Formula; Case; Functional; Remark; Result
Ru at the Σ9 (221)[1-10] symmetric tilt grain boundary in fcc Ir; 1.13 solute atoms per nm²; DFT (PBEsol); the same calculation in r2SCAN missed its lab check; energy change on moving the solute from its most stable bulk Ir site to the most stable segregation site (negative if bound) -0.05 eV
diffusive transport of fluorine along the Ir(111)/TiN(111) coincidence interface (TiN terminated by N); matched at 16:13 surface cells, rotated by 13.9°, TiN strained by 0.8% and 0.8%; DFT (PBEsol); "the same calculation in r2SCAN missed its lab check; an idealized interface"; E_segr vs the solute in its ground-state site in bulk Ir (<0 = bound) -3.40 eV